With r²SCAN, we obtain for Ga$_3$Ag$_2$LiO$_6$ (C2/m, monoclinic) a m$_e$* of 0.42 mₑ. With r2SCAN+rVV10, we obtain for NiLiBr$_4$ (I$\bar{4}$, tetragonal) (remark: not the ground state; doubtful: it relaxed to a cell whose proportions differ from the given one's by over 8%) a m$_e$* of 2.42 mₑ. Calculations on ZnMgSi$_2$P$_4$ (I$\bar{4}$, tetragonal) with PBEsol yield a m$_e$* of 0.33 mₑ. With SG4, we obtain for Y$_2$GeO$_5$ (Cmc2$_1$, orthorhombic) a m$_e$* of 0.52 mₑ. Calculations on SnMgCl$_6$ (R$\bar{3}$, rhombohedral) with HSE06 yield a m$_e$* of 0.70 mₑ. With PBEsol, we obtain for HfZnIn$_2$N$_4$ (Pm, monoclinic) a m$_e$* of 0.16 mₑ. With PBEsol+D3, we obtain for InAlBa$_2$O$_5$ (Fmm2, orthorhombic) a m$_e$* of 0.42 mₑ. Calculations on AlGa$_5$PAs$_5$ (P3m1, trigonal) with HLE17 yield a m$_e$* of 0.07 mₑ. Calculations on SrCaHf2O6 (Imm2) with mTASK yield a m$_e$* of 0.71 mₑ. With LDA, we obtain for Sr$_3$SeTe$_2$ (P$\bar{3}$m1, trigonal) a m$_e$* of 0.36 mₑ. Calculations on KLi2PS4 (I-42m) with HSE06 yield a m$_e$* of 0.60 mₑ. Calculations on Ba$_2$CN$_2$Br$_2$ (C2/m, monoclinic) with r2SCAN+D4 yield a m$_e$* of 0.44 mₑ. Calculations on Hf$_2$PbSrO$_6$ (Imm2, orthorhombic) with r²SCAN yield a m$_e$* of 0.49 mₑ. With r²SCAN, we obtain for InKS$_2$ (P3m1, trigonal) a m$_e$* of 0.24 mₑ. With rVV10, we obtain for Zr$_3$HfS$_3$Se$_5$ (P3m1, trigonal) (remark: doubtful: the gap is so narrow that the bands may be inverted) a m$_e$* of 0.54 mₑ. With r²SCAN, we obtain for ZnSrBaN$_2$ (I4mm, tetragonal) (remark: doubtful: two programs disagree under PBEsol) a m$_e$* of 0.77 mₑ. Calculations on HgZn$_2$PbSe$_2$Te$_2$ (Cm, monoclinic) with v2-sregTM yield a m$_e$* of 0.37 mₑ. With r²SCAN, we obtain for Al$_6$C$_3$TeS$_2$ (C2, monoclinic) (remark: doubtful: the gap is so narrow that the bands may be inverted) a m$_e$* of 0.24 mₑ. Calculations on AlScY$_2$O$_6$ (R$\bar{3}$, rhombohedral) with EV93 yield a m$_e$* of 1.15 mₑ. With LDA, we obtain for B2Al4P5As (P3m1) a m$_e$* of 0.39 mₑ. Calculations on AgYCaSrSe$_4$ (P2/m, monoclinic) with rev-vdW-DF2 yield a m$_e$* of 0.41 mₑ. Calculations on ZrLa$_2$BaO$_6$ (R3, rhombohedral) with mBEEF (remark: doubtful) yield a m$_e$* of 2.82 mₑ. Calculations on RbCuZnSe2 (Cmme) with HISS yield a m$_e$* of 0.26 mₑ. Calculations on ZrHf$_2$S$_4$Se$_2$ (Cm, monoclinic) with rev-vdW-DF2 (remark: doubtful) yield a m$_e$* of 0.56 mₑ. Calculations on K2RbSc3Te6 (Cm) with PBEsol (remark: doubtful) yield a m$_e$* of 0.65 mₑ. Calculations on AgKPo (P4/nmm, tetragonal) with r²SCAN yield a m$_e$* of 0.09 mₑ. With PBEsol, we obtain for Ag$_2$YLaSr$_2$Se$_6$ (Cm, monoclinic) a m$_e$* of 0.40 mₑ. Calculations on FeLaSr$_2$O$_6$ (Fm$\bar{3}$m, cubic) with vdW-DF2 (remark: not the ground state; doubtful: the gap is so narrow that the bands may be inverted) yield a m$_e$* of 1.11 mₑ. Calculations on AlGa$_5$N$_2$P$_4$ (P3m1, trigonal) with HISS yield a m$_e$* of 0.16 mₑ. With PBEsol, we obtain for MgBa$_2$Se$_3$ (Immm, orthorhombic) a m$_e$* of 0.39 mₑ. With HISS+SOC, we obtain for TlLi$_2$SbO$_4$ (I$\bar{4}$2m, tetragonal) a m$_e$* of 0.84 mₑ. Calculations on CuScGeS4 (I-4) with r²SCAN yield a m$_e$* of 1.18 mₑ.